First-principles data

intermetallic ErCoGa<sub>5</sub> (P4/mmm, tetragonal) | r²SCAN | magnetic moment per atom 0.36 μ_B/atom
Pd<sub>4</sub>Co<sub>2</sub>Si<sub>3</sub> (palladium cobalt silicide) (Amm2, orthorhombic), FM state | GGA-PBE | magnetic moment per atom 0.10 μ_B/atom
Mn<sub>5</sub>FeSi<sub>2</sub> (manganese iron silicide) (Amm2, orthorhombic) | r²SCAN | magnetic moment per atom 2.20 μ_B/atom
La<sub>4</sub>FeCuO<sub>8</sub> (lanthanum iron copper oxide) (Cmmm, orthorhombic), +1.6% (010) biaxial strain | GGA-PBEsol | magnetic moment per atom 0.22 μ_B/atom